r2SCAN run on beta-VO(PO4) (Pnma) finished: magnetic moment per atom = 0.00 μ_B/atom
r2SCAN+rVV10 run on Cs2TeI4 (P4/mmm, tetragonal) finished: magnetic moment per atom = 0.00 μ_B/atom
r2SCAN run on Li2RaBaH6 (Fm-3m, cubic) finished: magnetic moment per atom = 0.00 μ_B/atom
r2SCAN+rVV10 run on VCl3 (R-3, rhombohedral) finished: magnetic moment per atom = 0.50 μ_B/atom
r2SCAN+rVV10 run on FeSi4P4 (P1, triclinic) finished: magnetic moment per atom = 0.00 μ_B/atom
r2SCAN run on hexagonal Y2O3 (P-3m1, trigonal) finished: magnetic moment per atom = 0.00 μ_B/atom
optB86b-vdW run on GaAlPS (P-3m1, trigonal) finished: magnetic moment per atom = 0.00 μ_B/atom
r2SCAN run on Ni3Al2Si (Cmcm, orthorhombic) finished: magnetic moment per atom = 0.00 μ_B/atom